Computed values

crystal & space group & system & functional & result \\
\hline
PtAg & R-3m, No. 166 & - & HSE06 hybrid DFT & D(E) averaged from about 0.2 eV below to about 0.2 eV above EF 0.422 states/eV per atom; Fermi velocity averaged over the Fermi surface 8.302 10⁵ m/s \\
CoNi5 & P2/m, No. 10 & (0 0 1)-oriented surface, film 18.0 angstroms in thickness & DFT (PBEsol) & D(E) averaged from about 0.2 eV below to about 0.2 eV above EF 1.413 states/eV per atom; near-EF spin polarization -77.22 %; max. atomic spin moment ms 1.742 μB \\
RhCu5Al6 & Cmmm, No. 65 & (0 1 0)-oriented surface, film 18.9 angstroms in thickness & optB88-vdW & D(E) averaged from about 0.2 eV below to about 0.2 eV above EF 0.242 states/eV per atom \\
VRh3 & Pm-3m & (111) surface, 6.5 Å film & MVS & D(E) averaged from about 0.2 eV below to about 0.2 eV above EF 1.111 states/eV per atom \\